Crystal  Symmetry  Method  Remark  Result
NaCaLaBr₆  P312  GGA-PBE  -  hole conductivity effective mass (directional harmonic mean) 1.232 mₑ; shear modulus (VRH average) 8.81 GPa; isotropic Young's modulus in the Voigt–Reuss–Hill (VRH) scheme 23.08 GPa; stiffness matrix element C11 30.63 GPa; stiffness matrix element C12 15.34 GPa
ZrGeO₄  P4/nbm  r²SCAN  doubtful  hole conductivity effective mass (directional harmonic mean) 2.219 mₑ